Computed values

When scandium orthoaluminate in R3̄ is calculated with r²SCAN, the mean Bader charge on scandium atoms is 2.08 e, the mean Bader charge on aluminum atoms is 2.59 e and the mean Bader charge on oxygen atoms is -1.56 e.

We ran r²SCAN on Fe₂CaAsP in I4mm and found that its mean Bader charge on calcium atoms is 1.46 e, its mean Bader charge on iron atoms is 0.45 e, its mean Bader charge on arsenic atoms is -1.13 e and its mean Bader charge on phosphorus atoms is -1.23 e.

We ran r²SCAN on AlBiO₃ in P4mm and found that its mean Bader charge on bismuth atoms is 1.96 e, its mean Bader charge on aluminum atoms is 2.58 e and its mean Bader charge on oxygen atoms is -1.51 e.

We ran r²SCAN on Zn₅CuPt₄ in P4/mmm and found that its mean Bader charge on platinum atoms is -0.68 e, its mean Bader charge on copper atoms is -0.15 e and its mean Bader charge on zinc atoms is 0.58 e.

When YPd3Zn9 in C2/m is calculated with r²SCAN, the mean Bader charge on yttrium atoms is 1.73 e, the mean Bader charge on palladium atoms is -0.78 e and the mean Bader charge on zinc atoms is 0.07 e.

When Rh₄MnY₂Ge₃ in P4̄m2 is calculated with r²SCAN, the mean Bader charge on yttrium atoms is 1.80 e, the mean Bader charge on manganese atoms is 0.64 e, the mean Bader charge on rhodium atoms is -1.01 e and the mean Bader charge on germanium atoms is -0.07 e.

We ran r²SCAN on AgPd₄Cr in Pmmm and found that its mean Bader charge on chromium atoms is 0.93 e, its mean Bader charge on palladium atoms is -0.26 e and its mean Bader charge on silver atoms is 0.13 e.

We ran r²SCAN on CrTaSi₄ in C2/m and found that its mean Bader charge on tantalum atoms is 0.89 e, its mean Bader charge on chromium atoms is 0.44 e and its mean Bader charge on silicon atoms is -0.33 e.

When PdIrZrMg in F4̄3m is calculated with r²SCAN, the mean Bader charge on magnesium atoms is 1.60 e, the mean Bader charge on zirconium atoms is 1.74 e, the mean Bader charge on iridium atoms is -2.13 e and the mean Bader charge on palladium atoms is -1.21 e.

We ran r²SCAN on Ag2Al3 in R-3m and found that its mean Bader charge on silver atoms is -0.80 e and its mean Bader charge on aluminum atoms is 0.54 e.

We ran r²SCAN on Sn₆Fe₆Sc in P6/mmm and found that its mean Bader charge on scandium atoms is 1.45 e, its mean Bader charge on iron atoms is 0.01 e and its mean Bader charge on tin atoms is -0.25 e.

We ran r²SCAN on Pd₂IrRuLa₈ in P2/m and found that its mean Bader charge on lanthanum atoms is 1.07 e, its mean Bader charge on ruthenium atoms is -2.16 e, its mean Bader charge on iridium atoms is -2.36 e and its mean Bader charge on palladium atoms is -2.01 e.

We ran r²SCAN on LaCeAsO2 in I4mm and found that its mean Bader charge on lanthanum atoms is 1.96 e, its mean Bader charge on cerium atoms is 2.08 e, its mean Bader charge on arsenic atoms is -1.47 e and its mean Bader charge on oxygen atoms is -1.28 e.

We ran r²SCAN on Nb14IrPt in Cmmm and found that its mean Bader charge on niobium atoms is 0.25 e, its mean Bader charge on iridium atoms is -1.77 e and its mean Bader charge on platinum atoms is -1.71 e.

We ran r²SCAN on AgNi₃La₄ in Pmm2 and found that its mean Bader charge on lanthanum atoms is 1.17 e, its mean Bader charge on nickel atoms is -1.17 e and its mean Bader charge on silver atoms is -1.18 e.

When NbScLaNaO₆ in C2/m is calculated with r²SCAN, the mean Bader charge on sodium atoms is 0.90 e, the mean Bader charge on lanthanum atoms is 2.17 e, the mean Bader charge on scandium atoms is 2.11 e, the mean Bader charge on niobium atoms is 2.85 e and the mean Bader charge on oxygen atoms is -1.34 e.